Simulation summary

compound & system & theory & remark & result \\
\hline
atomic N on the (111) facet of Rh precovered with 2.5 N,N′-dimethylacetamidinate ligands per square nanometre & 1.57 nm² cell, Me-amd: N,N'-dimethylacetamidinate & rev-vdW-DF2 & - & net Bader charge of the adsorbate -0.72 e; change in surface work function after adsorption 0.04 eV; highest adsorbate normal-mode frequency (harmonic approximation) 520 cm^-1 \\
SiH2I2 on Si-terminated HfSi(210) (b < c < a setting) & - & rev-vdW-DF2 & an adsorbate has partly split; some starts fell apart, so it may be short-lived & net Bader charge of the adsorbate -1.01 e; ΔΦ upon adsorption (1 adsorbate per 1.07 nm²) 0.64 eV; highest adsorbate normal-mode frequency (harmonic approximation) 2100 cm^-1 \\
O-precovered Mo(321) (10.8 O per nm²) with adsorbed MoO2Br2 & surface cell area 1.11 nm² & rev-vdW-DF2 & the layer rearranges into a higher form than its reference, and a lower one may exist & net Bader charge of the adsorbate -1.91 e; change in surface work function after adsorption 0.28 eV; highest adsorbate normal-mode frequency (harmonic approximation) 560 cm^-1 \\
C2H5/Ru(0001) with 1.3 preadsorbed C6H5C2H5 per nm² & 1.59 nm² cell, PhEt: ethylbenzene & rev-vdW-DF2 & - & net Bader charge of the adsorbate -0.32 e; change in surface work function after adsorption -0.18 eV; highest adsorbate normal-mode frequency (harmonic approximation) 3009 cm^-1 \\
SiH3N(CH3)2 adsorbate on CoSi2(111) (Si termination) precovered with diisopropyl-diazabutadiene at 0.7 nm⁻² & 1.49 nm² cell, iPr-dad: 1,4-diisopropyl-1,4-diazabutadiene & rev-vdW-DF2 & it may split as it lands & net Bader charge of the adsorbate -0.06 e; change in surface work function after adsorption -0.53 eV; highest adsorbate normal-mode frequency (harmonic approximation) 3022 cm^-1 \\
SiHCl3/C54-TiSi2(111) (Si termination, Cl precoverage 10.3 nm⁻²) & surface cell area 1.36 nm² & rev-vdW-DF2 & the surface itself rearranges; the layer rearranges into a lower form than its reference; the layer has a lower arrangement that the search missed; may include a further rebuilding of the surface & net Bader charge of the adsorbate 0.00 e; change in surface work function after adsorption 0.08 eV; highest adsorbate normal-mode frequency (harmonic approximation) 2217 cm^-1 \\
CF3C(O)CC(CF)O* on Al/Cu-terminated θ-CuAl2(101) & - & rev-vdW-DF2 & - & net Bader charge of the adsorbate -3.05 e; ΔΦ upon adsorption (1 adsorbate per 1.88 nm²) 0.46 eV; highest adsorbate normal-mode frequency (harmonic approximation) 1481 cm^-1 \\
atomic I on CO-precovered Ir(111) (7.8 CO/nm²) & surface cell area 1.03 nm² & rev-vdW-DF2 & the layer rearranges into a higher form than its reference, and a lower one may exist & net Bader charge of the adsorbate 0.09 e; change in surface work function after adsorption -0.27 eV; highest adsorbate normal-mode frequency (harmonic approximation) 122 cm^-1 \\
Si-terminated IrSi(011) (axes b < a < c) precovered with 2.5 CH2CHCH2 per nm² with adsorbed atomic Cl & surface cell area 1.57 nm² & rev-vdW-DF2 & - & net Bader charge of the adsorbate -0.74 e; change in surface work function after adsorption 0.31 eV; highest adsorbate normal-mode frequency (harmonic approximation) 300 cm^-1 \\
atomic C adsorbed on Si-terminated Mo3Si(110) precovered with 3.0 CO per nm² & 1.35 nm² cell & rev-vdW-DF2 & - & net Bader charge of the adsorbate -1.40 e; change in surface work function after adsorption 0.09 eV; highest adsorbate normal-mode frequency (harmonic approximation) 541 cm^-1 \\
CHCHCCC on the (001) face of Al/Cu-terminated η2-CuAl in the b < c < a setting & - & rev-vdW-DF2 & - & net Bader charge of the adsorbate -2.65 e; ΔΦ upon adsorption (1 adsorbate per 1.23 nm²) 0.12 eV; highest adsorbate normal-mode frequency (harmonic approximation) 3035 cm^-1 \\
N(CH3)2-precovered (3.9 nm⁻²), Si-terminated TaSi2(10-12) with adsorbed SiH2I & surface cell area 1.53 nm² & rev-vdW-DF2 & the surface itself rearranges; the layer rearranges into a higher form than its reference, and a lower one may exist; an adsorbed state may be short-lived & net Bader charge of the adsorbate -0.78 e; change in surface work function after adsorption 0.34 eV; highest adsorbate normal-mode frequency (harmonic approximation) 1541 cm^-1 \\
ZnEt2 adsorbed on Ge(111), with one H on each top Ge atom & coverage 0.80 per nm², intact & r²SCAN+rVV10 & - & net Bader charge of the adsorbate -0.03 e; adsorption-induced change in vacuum level, ΔE_vac 0.03 eV \\
acetylacetone (enol) adsorbed on diamond(111), with one H on each top C atom & coverage 1.14 per nm², intact & r²SCAN+rVV10 & - & net Bader charge of the adsorbate -0.03 e; adsorption-induced change in vacuum level, ΔE_vac -0.27 eV \\
adsorbed SiH2Cl2 on a hydroxylated α-Al2O3(0001) slab with 5.1 terminal OH and 5.1 bridging OH per square nanometre & molecularly adsorbed at 0.73 per nm² & r²SCAN+rVV10 & at best metastable, as a reacted form is lower in r2SCAN+rVV10 & net Bader charge of the adsorbate 0.05 e; adsorption-induced change in vacuum level, ΔE_vac 0.24 eV \\
HCl adsorbed on Ni-terminated δ-Ni2Si(100) (axes b < a < c) precovered with 15.3 Si per nm² & 1.05 nm² cell & rev-vdW-DF2 & - & net Bader charge of the adsorbate -0.09 e; change in surface work function after adsorption 0.14 eV; highest adsorbate normal-mode frequency (harmonic approximation) 2124 cm^-1 \\